{"compound": "a free-standing (011) film of 8 cation layers cut from polar orthorhombic (Pca21) ZrO2", "system": "polar axis c, in-plane lattice relaxed, with areas as cut, bare, faces named by its polarization as cut", "method": "r2SCAN+rVV10", "remark": "not checked against measurements; the film left that phase as it relaxed, and what it became depends on the search", "ECoN in cation layer 7 (numbered from the positive face of the polarization)": 6.7, "ECoN in cation layer 8 (numbered from the positive face of the polarization)": 5.9}